1. the gas-phase ion-pair formation e⁻ + Ti(NMe2)3 → Ti(NMe2)2⁺ + NMe2⁻ + e⁻: B2GP-PLYP-D3(BJ)//ωB97X-D3(BJ) (remark: not checked against measurements) thermochemical threshold energy at 0 K 8.86 eV
2. gas-phase DEA reaction SiCl(NCO) + e⁻ → Si(NCO) + Cl⁻: CCSD(T)//ωB97X-D3(BJ) (remark: not checked against measurements) thermochemical threshold energy at 0 K 0.89 eV
3. reaction AlCl₂(OH)(g) + e⁻ → AlCl(OH)⁺(g) + Cl(g) + 2e⁻: CCSD(T)//ωB97X-D3(BJ) (remark: not checked against measurements) thermochemical threshold energy at 0 K 12.58 eV
4. gas-phase dissociative ionization e⁻ + Ru(CO)3(CNMe) → Ru(CO)3 + CNMe⁺ + 2 e⁻, CNMe: methyl isocyanide: ωB97M-V//ωB97X-D3(BJ) (remark: not checked against measurements) thermochemical threshold energy at 0 K 13.31 eV
5. gas-phase dissociative ionization e⁻ + YCl2(NHMe) → YCl2⁺ + NHMe + 2 e⁻: PBE0-D3(BJ)//ωB97X-D3(BJ) (remark: not checked against measurements) thermochemical threshold energy at 0 K 10.46 eV
6. the gas-phase ion-pair formation e⁻ + FeOF2 → FeF2⁺ + O⁻ + e⁻: r2SCAN-D4//ωB97X-D3(BJ) (remark: not checked against measurements; the double hybrid and the other functionals disagree) thermochemical threshold energy at 0 K 12.10 eV
7. the gas-phase dissociative ionization e⁻ + PbOF2 → PbF2 + O⁺ + 2 e⁻: B2GP-PLYP-D3(BJ)//ωB97X-D3(BJ) (remark: not checked against measurements) thermochemical threshold energy at 0 K 14.05 eV
8. gas-phase dissociative electron attachment e⁻ + (SiMe2O)3 → C6H17O3Si3⁻ (SMILES [CH2][Si]1(C)O[Si](C)(C)O[Si](C)(C)O1) + H, parent molecule: hexamethylcyclotrisiloxane: r2SCAN-D4//ωB97X-D3(BJ) (remark: not checked against measurements) thermochemical threshold energy at 0 K 2.96 eV
9. dissociative (e,2e) ionization of gas-phase W(CO)₅(PH₃) to CO⁺ and neutral W(CO)₄(PH₃): PBE0-D3(BJ)//ωB97X-D3(BJ) (remark: not checked against measurements) thermochemical threshold energy at 0 K 16.06 eV
10. the gas-phase dissociative electron attachment e⁻ + CF3COOH → CF3CO2 + H⁻, parent molecule: trifluoroacetic acid: B2GP-PLYP-D3(BJ)//ωB97X-D3(BJ) (remark: not checked against measurements) thermochemical threshold energy at 0 K 4.17 eV
11. gas-phase ion-pair formation e⁻ + PdCl2(PMe3) → PdCl2⁻ + PMe3⁺ + e⁻: ωB97M-V//ωB97X-D3(BJ) (remark: not checked against measurements) thermochemical threshold energy at 0 K 6.61 eV
12. dissociative attachment of a free electron to CBrI₂ (gas phase, products CI₂⁻ and Br): CCSD(T)//ωB97X-D3(BJ) (remark: not checked against measurements) thermochemical threshold energy at 0 K 0.18 eV
13. gas-phase dissociative ionization e⁻ + Ru(allyl)Cl(CO) → RuCl(CO)⁺ + allyl + 2 e⁻: B2GP-PLYP-D3(BJ)//ωB97X-D3(BJ) (remark: not checked against measurements) thermochemical threshold energy at 0 K 12.29 eV
14. dissociative (e,2e) ionization of gas-phase MoF₂(OH) to OH⁺ and neutral MoF₂: B2GP-PLYP-D3(BJ)//ωB97X-D3(BJ) (remark: not checked against measurements) thermochemical threshold energy at 0 K 17.39 eV
15. the gas-phase dissociative electron attachment e⁻ + Co(allyl)(CO) → Co(allyl)⁻ + CO: CCSD(T)//ωB97X-D3(BJ) (remark: not checked against measurements; a ground state's spin is unsure) thermochemical threshold energy at 0 K 1.23 eV
16. the gas-phase dissociative electron attachment e⁻ + GeMe3(NC4H8) → GeMe2(NC4H8)⁻ + CH3, ligand: pyrrolidino: PBE0-D3(BJ)//ωB97X-D3(BJ) (remark: not checked against measurements) thermochemical threshold energy at 0 K 1.96 eV
17. the gas-phase dissociative ionization e⁻ + MoO2Cl2(py) → MoO2Cl2 + pyridine⁺ + 2 e⁻, py: pyridine: ωB97M-V//ωB97X-D3(BJ) (remark: not checked against measurements) thermochemical threshold energy at 0 K 9.90 eV
18. gas-phase reaction e + Zn(NH₂) → NH₂⁺ + Zn + 2e: PBE0-D3(BJ)//ωB97X-D3(BJ) (remark: not checked against measurements) thermochemical threshold energy at 0 K 12.15 eV
19. production of SiH₃⁻ plus SiCl₂ by dissociative attachment of a free electron to vapor-phase Si(SiH₃)Cl₂: r2SCAN-D4//ωB97X-D3(BJ) (remark: not checked against measurements) thermochemical threshold energy at 0 K 0.41 eV
20. reaction ZnHF(g) + e⁻ → ZnF⁺(g) + H(g) + 2e⁻: B2GP-PLYP-D3(BJ)//ωB97X-D3(BJ) (remark: not checked against measurements) thermochemical threshold energy at 0 K 12.79 eV
21. gas-phase dissociative electron attachment e⁻ + Ir(thd)(CO)2 → Ir(CO)2 + thd⁻, thd: 2,2,6,6-tetramethyl-3,5-heptanedionato: r2SCAN-D4//ωB97X-D3(BJ) (remark: not checked against measurements) thermochemical threshold energy at 0 K 1.99 eV
22. the gas-phase dissociative ionization e⁻ + NI → N⁺ + I + 2 e⁻: PBE0-D3(BJ)//ωB97X-D3(BJ) (remark: not checked against measurements) thermochemical threshold energy at 0 K 16.53 eV
23. electron-induced ion-pair dissociation of gaseous Mo(C₂H₄)(CO)₄ into CO⁺ and Mo(C₂H₄)(CO)₃⁻: r2SCAN-D4//ωB97X-D3(BJ) (remark: not checked against measurements) thermochemical threshold energy at 0 K 13.85 eV
24. gas-phase dissociative electron attachment e⁻ + acnac → CH3CCHC(O)CH3⁻ + NMe, parent molecule: the neutral radical of the 4-methylamino-3-penten-2-onato ligand: ωB97M-V//ωB97X-D3(BJ) (remark: not checked against measurements) thermochemical threshold energy at 0 K 2.57 eV